DFT results

r²SCAN+rVV10 run on C14H12Ag2N8S2 (Aea2, No. 41) finished: electron DOS mass mde = 4.7 m_e, NC (300 K) = 2.5e+20 per cm³, energy offset of the second conduction band from the first = 0.07 eV, effective hole mass = 3.1 m_e, density of states effective mass of holes = 4.2 m_e, hole effective density of states (Nv) at room temperature = 2.2e+20 per cm³
r²SCAN+rVV10 run on Br1 Ca1 Se1 Tl1 (R3m, No. 160) finished: electron DOS mass mde = 2.6 m_e, NC (300 K) = 1.1e+20 per cm³, energy offset of the second conduction band from the first = 0.86 eV, effective hole mass = 0.63 m_e, density of states effective mass of holes = 0.72 m_e, hole effective density of states (Nv) at room temperature = 1.5e+19 per cm³
r²SCAN+rVV10 run on C4H8N2O3 (P21, No. 4) finished: electron DOS mass mde = 4.3 m_e, NC (300 K) = 2.3e+20 per cm³, energy offset of the second conduction band from the first = 0.10 eV, effective hole mass = 2.9 m_e, density of states effective mass of holes = 4.1 m_e, hole effective density of states (Nv) at room temperature = 2.1e+20 per cm³
r²SCAN+rVV10 run on CH6BeCl3P (Pc) finished: electron DOS mass mde = 0.92 m_e, NC (300 K) = 2.2e+19 per cm³, energy offset of the second conduction band from the first = 0.02 eV, effective hole mass = 21 m_e, density of states effective mass of holes = 15 m_e, hole effective density of states (Nv) at room temperature = 1.5e+21 per cm³
r2SCAN run on HfZrRh2Sb2 (R3m) finished: electron DOS mass mde = 3.5 m_e, NC (300 K) = 1.7e+20 per cm³, energy offset of the second conduction band from the first = 0.32 eV, effective hole mass = 0.54 m_e, density of states effective mass of holes = 1.7 m_e, hole effective density of states (Nv) at room temperature = 5.6e+19 per cm³
r²SCAN+rVV10 run on Br6 La1 Li1 Rb2 (P21/c, No. 14) finished: electron DOS mass mde = 33 m_e, NC (300 K) = 4.7e+21 per cm³, energy offset of the second conduction band from the first = 0.00 eV, effective hole mass = 4.7 m_e, density of states effective mass of holes = 9.5 m_e, hole effective density of states (Nv) at room temperature = 7.4e+20 per cm³
r2SCAN run on α-magnesium silver antimonide finished: electron DOS mass mde = 0.66 m_e, NC (300 K) = 1.3e+19 per cm³, energy offset of the second conduction band from the first = 0.55 eV, effective hole mass = 0.26 m_e, density of states effective mass of holes = 1.2 m_e, hole effective density of states (Nv) at room temperature = 3.5e+19 per cm³
r²SCAN+rVV10 run on Au2 Br3 Cl1 Rb6 (C2/m, No. 12) finished: electron DOS mass mde = 0.84 m_e, NC (300 K) = 1.9e+19 per cm³, energy offset of the second conduction band from the first = 0.08 eV, effective hole mass = 5.1 m_e, density of states effective mass of holes = 10 m_e, hole effective density of states (Nv) at room temperature = 7.9e+20 per cm³
r²SCAN+rVV10 run on Br3 H2 Sc1 (P63/mmc, No. 194) finished: electron DOS mass mde = 1.4 m_e, NC (300 K) = 4e+19 per cm³, energy offset of the second conduction band from the first = 1.12 eV, effective hole mass = 1.7 m_e, density of states effective mass of holes = 1.7 m_e, hole effective density of states (Nv) at room temperature = 5.4e+19 per cm³
r²SCAN+rVV10 run on HoYGeI2 (P3m1) finished: electron DOS mass mde = 1.1 m_e, NC (300 K) = 3.1e+19 per cm³, energy offset of the second conduction band from the first = 2.49 eV, effective hole mass = 0.92 m_e, density of states effective mass of holes = 1.9 m_e, hole effective density of states (Nv) at room temperature = 6.6e+19 per cm³
r2SCAN run on O9 Rh2 Sc1 Sr4 (P321, No. 150) finished: electron DOS mass mde = 18 m_e, NC (300 K) = 2e+21 per cm³, energy separation to the next conduction band of the same spin = 0.00 eV, density of states effective mass of holes = 15 m_e, hole effective density of states (Nv) at room temperature = 1.4e+21 per cm³, energy separation to the next valence band of the same spin = 0.00 eV
r²SCAN+rVV10 run on K1 Na2 P1 S4 (I-42m, No. 121) finished: electron DOS mass mde = 0.69 m_e, NC (300 K) = 1.4e+19 per cm³, energy offset of the second conduction band from the first = 1.72 eV, effective hole mass = 2.0 m_e, density of states effective mass of holes = 3.9 m_e, hole effective density of states (Nv) at room temperature = 1.9e+20 per cm³
r²SCAN+rVV10 run on RbLaCdCl6 (P-31c) finished: electron DOS mass mde = 1.6 m_e, NC (300 K) = 4.9e+19 per cm³, energy offset of the second conduction band from the first = 0.00 eV, effective hole mass = 19 m_e, density of states effective mass of holes = 19 m_e, hole effective density of states (Nv) at room temperature = 2.1e+21 per cm³
r²SCAN+rVV10 run on Cl5 Nb1 Rb2 S1 (I4mm, No. 107) finished: electron DOS mass mde = 3.9 m_e, NC (300 K) = 1.9e+20 per cm³, energy offset of the second conduction band from the first = 0.55 eV, effective hole mass = 2.0 m_e, density of states effective mass of holes = 5.1 m_e, hole effective density of states (Nv) at room temperature = 2.9e+20 per cm³
r²SCAN+rVV10 run on Ag1 Cl1 F1 K1 (P63mc, No. 186) finished: electron DOS mass mde = 0.43 m_e, NC (300 K) = 7.1e+18 per cm³, energy offset of the second conduction band from the first = 0.78 eV, effective hole mass = 1.7 m_e, density of states effective mass of holes = 4.4 m_e, hole effective density of states (Nv) at room temperature = 2.3e+20 per cm³
r²SCAN+rVV10 run on C11H15Cl6NO3 (P21) finished: electron DOS mass mde = 7.5 m_e, NC (300 K) = 5.1e+20 per cm³, energy offset of the second conduction band from the first = 0.31 eV, effective hole mass = 4.2 m_e, density of states effective mass of holes = 4.2 m_e, hole effective density of states (Nv) at room temperature = 2.1e+20 per cm³
r2SCAN run on ZnAs2 (P43212) finished: electron DOS mass mde = 2.0 m_e, NC (300 K) = 7.1e+19 per cm³, energy offset of the second conduction band from the first = 0.00 eV, effective hole mass = 0.52 m_e, density of states effective mass of holes = 1.4 m_e, hole effective density of states (Nv) at room temperature = 4.2e+19 per cm³; vs experiment: ZnAs2 (monoclinic, P21/c): hole mass = 2.45 m_e
r2SCAN run on Ag1 O7 Si2 Zr1 (C2, No. 5) finished: electron DOS mass mde = 7.5 m_e, NC (300 K) = 5.2e+20 per cm³, energy separation to the next conduction band of the same spin = 3.99 eV, effective hole mass = 5.5 m_e, density of states effective mass of holes = 7.7 m_e, hole effective density of states (Nv) at room temperature = 5.4e+20 per cm³
r2SCAN run on kyawthuite (bismuth antimonate) (C2/c, No. 15) finished: electron DOS mass mde = 0.91 m_e, NC (300 K) = 2.2e+19 per cm³, energy offset of the second conduction band from the first = 1.04 eV, effective hole mass = 0.98 m_e, density of states effective mass of holes = 1.7 m_e, hole effective density of states (Nv) at room temperature = 5.5e+19 per cm³
r²SCAN+rVV10 run on Ba3CaSe4 (Cmmm) finished: electron DOS mass mde = 0.59 m_e, NC (300 K) = 1.1e+19 per cm³, energy offset of the second conduction band from the first = 0.07 eV, effective hole mass = 0.77 m_e, density of states effective mass of holes = 1.9 m_e, hole effective density of states (Nv) at room temperature = 6.7e+19 per cm³
r2SCAN run on As1 O5 Sb1 (C2/c, No. 15) finished: electron DOS mass mde = 0.44 m_e, NC (300 K) = 7.3e+18 per cm³, energy offset of the second conduction band from the first = 2.36 eV, effective hole mass = 4.5 m_e, density of states effective mass of holes = 6.2 m_e, hole effective density of states (Nv) at room temperature = 3.9e+20 per cm³
r2SCAN run on Pb2TeO6 (P-31c) finished: electron DOS mass mde = 0.44 m_e, NC (300 K) = 7.3e+18 per cm³, energy offset of the second conduction band from the first = 0.72 eV, effective hole mass = 0.75 m_e, density of states effective mass of holes = 1.2 m_e, hole effective density of states (Nv) at room temperature = 3.1e+19 per cm³
r²SCAN+rVV10 run on Br6 K1 Rb1 Ru1 (C2, No. 5) finished: electron DOS mass mde = 13 m_e, NC (300 K) = 1.2e+21 per cm³, energy separation to the next conduction band of the same spin = 0.00 eV, density of states effective mass of holes = 16 m_e, hole effective density of states (Nv) at room temperature = 1.6e+21 per cm³, energy separation to the next valence band of the same spin = 0.50 eV
r2SCAN run on F5 Li1 Rb1 Tl1 (C2/c, No. 15) finished: electron DOS mass mde = 0.91 m_e, NC (300 K) = 2.2e+19 per cm³, energy offset of the second conduction band from the first = 1.56 eV, effective hole mass = 10 m_e, density of states effective mass of holes = 13 m_e, hole effective density of states (Nv) at room temperature = 1.2e+21 per cm³
r2SCAN run on F8 Ra2 Re1 (C2/m, No. 12) finished: electron DOS mass mde = 22 m_e, NC (300 K) = 2.5e+21 per cm³, energy separation to the next conduction band of the same spin = 0.12 eV, energy of the opposite-spin conduction band minimum above the CBM = 1.26 eV, density of states effective mass of holes = 21 m_e, hole effective density of states (Nv) at room temperature = 2.3e+21 per cm³
r²SCAN+U run on NaBiMnF6 (P-31c) finished: electron DOS mass mde = 0.87 m_e, NC (300 K) = 2e+19 per cm³, energy separation to the next conduction band of the same spin = 0.22 eV, effective hole mass = 9.1 m_e, density of states effective mass of holes = 11 m_e, hole effective density of states (Nv) at room temperature = 9.1e+20 per cm³
r²SCAN+rVV10 run on Br7 Sc3 Se1 (P3m1, No. 156) finished: electron DOS mass mde = 6.8 m_e, NC (300 K) = 4.4e+20 per cm³, energy offset of the second conduction band from the first = 0.00 eV, effective hole mass = 1.6 m_e, density of states effective mass of holes = 3.9 m_e, hole effective density of states (Nv) at room temperature = 1.9e+20 per cm³
r2SCAN run on InPO4·H2O (P-1, No. 2) finished: electron DOS mass mde = 0.47 m_e, NC (300 K) = 8e+18 per cm³, energy offset of the second conduction band from the first = 1.63 eV, effective hole mass = 5.9 m_e, density of states effective mass of holes = 6.6 m_e, hole effective density of states (Nv) at room temperature = 4.2e+20 per cm³
r²SCAN+U run on O7 W2 Y2 (C2/m, No. 12) finished: electron DOS mass mde = 3.7 m_e, NC (300 K) = 1.8e+20 per cm³, energy separation to the next conduction band of the same spin = 0.02 eV, effective hole mass = 4.0 m_e, density of states effective mass of holes = 5.6 m_e, hole effective density of states (Nv) at room temperature = 3.3e+20 per cm³
r²SCAN+rVV10 run on As2 Be1 Cs2 K2 (R-3m, No. 166) finished: electron DOS mass mde = 0.35 m_e, NC (300 K) = 5.2e+18 per cm³, energy offset of the second conduction band from the first = 1.19 eV, effective hole mass = 2.8 m_e, density of states effective mass of holes = 5.6 m_e, hole effective density of states (Nv) at room temperature = 3.4e+20 per cm³
r²SCAN+rVV10 run on Na2RaSnS4 (I-42m) finished: electron DOS mass mde = 0.35 m_e, NC (300 K) = 5.2e+18 per cm³, energy offset of the second conduction band from the first = 1.20 eV, effective hole mass = 1.4 m_e, density of states effective mass of holes = 2.0 m_e, hole effective density of states (Nv) at room temperature = 6.8e+19 per cm³
r2SCAN run on β-Mg3As2 (P-3m1) finished: electron DOS mass mde = 0.64 m_e, NC (300 K) = 1.3e+19 per cm³, energy offset of the second conduction band from the first = 0.62 eV, effective hole mass = 0.33 m_e, density of states effective mass of holes = 0.62 m_e, hole effective density of states (Nv) at room temperature = 1.2e+19 per cm³